Calculated properties

At the PBEsol+SOC level, RuCoCuAl [P4mm] shows a magnetic moment per atom of 0.39 μ_B/atom.
At the MACE-MPA-0 (machine-learned potential) level, Cs5AuO2S [P4/mmm] shows a lowest Γ-point phonon frequency excluding acoustic modes (imaginary reported as negative) of 19.45 cm-1.
According to HSE06, CsAg2AuS2 [C2/c] has a computed smallest valence-to-conduction band gap at the same k-point of 2.889 eV.
At the PBEsol level, Mn3CoGa4 [P4/mmm] (keeping the Mn3CoAl4 lattice) shows an electronic density of states near the Fermi level (within about 0.2 eV) of 0.457 states/eV per atom, a spin polarisation of the electronic states near the Fermi level of -27.07 % and a maximum site-projected spin moment of 2.328 Bohr magnetons.